Calculations on Sb_3 on the (101) face of α-cristobalite SiO₂, single silanol number 4.9 OH/nm² (most stable 3D or vertical isomer) with r²SCAN+rVV10 yield a shortest Sb-Sb distance within the cluster of 2.68 Å, a shortest distance to a surface H atom of 2.91 Å, a net Bader charge on the cluster of 0.08 e, a net Hirshfeld spin moment on the cluster of 1.0 μB and an adhesion energy against the free cluster frozen in this shape (positive if bound) of 0.43 eV.

Calculations on A15 Mo3Os (Pm-3n) (r2SCAN structure) with LAK yield a mean Fermi velocity of 4.27 ×10⁵ m/s.

Calculations on an In atom (bonded to 6 O; 2.93 Å from the defect) at interstitial H (charge -1; as a hydroxyl; nearest metals In at 2.6 Å, In at 2.8 Å, In at 2.9 Å, Ga at 3.0 Å and In at 3.1 Å) in In-Ga-Zn oxide (amorphous, 2:2:1 metal atomic ratio) with r2SCAN meta-GGA (remark: such values missed their lab check, which had only other elements; a learned potential made the glass; the structure isn't a minimum in HSE06; metals trap two of the electrons, and in HSE06 such forms are almost never as stable as charge +1; includes a lasting rearrangement of the glass) yield a quadrupole coupling C_Q of ¹¹⁵In of -277 MHz and a field-gradient asymmetry η of 0.77.

Calculations on the gas-phase reaction Ti(nPr)4 → TiH(nPr)3 + propene with r²SCAN-D4//ωB97M-V (remark: not checked against measurements; the saddle lies below the separated products) yield an activation enthalpy at 298 K (one step) of 112.3 kJ/mol.

Calculations on Mg on Zr's site in monoclinic ZrO2 (P21/c) (charge -1, spin 1/2, about C1 symmetry, nucleus: Zr with 7 O at 2.05 to 2.25 Å, 2.25 Å from the atom with the most spin) with r²SCAN on HSE06 geometries (remark: this charge is never the stable one; the isotropic part is numerically unsure by about 3 MHz; the isotropic part lacks core polarization; in a test radical the isotropic part was over 25% off the all-electron value) yield an isotropic ⁹¹Zr hyperfine coupling a of 9.49 MHz.

With r²SCAN+rVV10, we obtain for the band of the bend of OH bonded to two Hf (mixed with the rock of CH3 bonded to Si; the lower in wavenumber of 2 such; one mode per cell) at the reacting site after the step O-H* + SiMe3Cl → O-SiMe3* + HCl on hydroxylated monoclinic HfO2(-111), with 2.3 terminal OH and 2.3 bridging OH per nm² (1.3 nm² cell) (remark: not checked against measurements; the product may have lower forms) an infrared intensity (per cell, field normal to the surface) of 0.1 km/mol.

With RPBE ΔSCF on r²SCAN+rVV10 geometries, we obtain for a C atom (bonded to O and Co, and to Rh of the surface; one of 2 alike) of intact adsorbed CoCp(CO)2 on bare (111)-oriented rhodium surface (surface coverage 1.01 nm⁻²) (remark: its lab check passed, but had no case like this; at best metastable, as a reacted form is lower) a core-level C 1s binding energy (from the Fermi level, calibrated to one measured line) of 285.53 eV.

Calculations on the band of the antisymmetric deformation of GeH3 bonded to Ge (2 modes per cell) at the reacting site after the step GeH4(g) + Cl* → GeH3* + HCl(g) (at a surface Ge atom next to Si) on Cl-capped (001) face of silicon with 2×1 periodicity (2.4 nm² supercell) with rev-vdW-DF2 (remark: the product may have lower forms) yield a harmonic wavenumber (intensity-weighted mean) of 838 cm-1.